Task: estimate the r2SCAN+rVV10 result for initially clean Pt(111) after adsorption of 5.0 O atoms per nm² (simulation cell with a 0.80 nm² cross-section parallel to the surface) (remark: from a provisional projection; r2SCAN+rVV10's magnetism here may be an artefact).
Answer: baseline mean ICOHP per surviving Pt–Pt back bond, prior to modification, surface Pt that goes on to bond 1 added O -1.08 eV and back-bond strength as mean ICOHP after modification, intact Pt–Pt bonds of surface Pt bonded to 1 added O -0.98 eV